Computed values

cubic GaP, substitutional Au impurity at the Ga site, charge -1, spin 1/2, about Cs symmetry, nucleus: P with 4 Ga at 2.36 to 2.38 Å, 3.85 Å from the atom with the most spin, mean of 2 alike by DD-PBE0 on HSE06 geometries (remark: the isotropic part lacks core polarization) => A_iso(³¹P) 34.4 MHz, ³¹P anisotropic hyperfine coupling constant b (A∥ = a + 2b) 13.2 MHz